Formula; Symmetry; Method; Calculated E_g [eV]
Lu3Ta2N5; #166; DFT-HSE06; 0.00
Sb2Si2O7; #164; DFT-HSE06; 4.50